Computed values

HSE06 gives a near-interface oxygen vacancy in the Al2O3/As-terminated GaAs(001) stack (4.0 Å into the amorphous Al2O3 from interface 1, the upper As-terminated (001) face of GaAs against Al2O3, at a site bonded to 3 Al) (remark: one site in one model; a metastable level; not converged with the cell's size; a lower structure may be missing; this method missed its lab check) a transition level above valence band of GaAs (+2/+1) of 0.62 eV, a transition level below conduction band of GaAs (+2/+1) of 0.63 eV, a transition level above valence band of amorphous Al2O3 (+2/+1) of 4.54 eV and a transition level below conduction band of amorphous Al2O3 (+2/+1) of 0.90 eV.